First-principles data

r²SCAN on HSE06 geometries predicts that a Ni dopant on a La site (NiLa) in hexagonal lanthanum(III) oxide (space group #164) (charge -1, spin 1, about C3v symmetry, nucleus: La with 7 O at 2.35 to 2.82 Å, 5.38 Å from the atom with the most spin) (remark: hardly checked against measurements for such a metal; the isotropic part lacks core polarization) has a ¹³⁹La isotropic hyperfine coupling constant of 0.75 MHz and an anisotropic ¹³⁹La hyperfine coupling constant b (A∥ = a + 2b) of 0.44 MHz. r²SCAN on HSE06 geometries gives a La dopant on a Zr site (LaZr) in zircon-type ZrSiO4 (charge 0, spin 1/2, about C1 symmetry, nucleus: La with 8 O at 2.32 to 2.48 Å, part of the defect, 4.87 Å from the atom with the most spin) (remark: the defect's images may have set the spin's place; the isotropic part lacks core polarization) a ¹³⁹La isotropic hyperfine coupling constant of 16.5 MHz and an anisotropic ¹³⁹La hyperfine coupling constant b (A∥ = a + 2b) of 11.7 MHz.